Simulation summary

According to MS2, trigonal BaCTeZn2 (P3m1, no. 156) (remark: doubtful: the gap is so narrow that the bands may be crossed or inverted) has a calculated Eg of 0.1 eV.
At the HSE level, w-BN (P63mc) shows a calculated Eg of 6.6 eV. Experiment gives BN (hexagonal, P63/mmc) a band gap of 5.9 eV (direct).
According to HSE06@PBE, tetragonal Cl2Zn (P42/mnm, no. 136) has a calculated Eg of 4.3 eV.
According to GGA-PBE, alpha-GaN has a calculated Eg of 2.1 eV. Experiment gives it a band gap of 3.39 eV (bulk).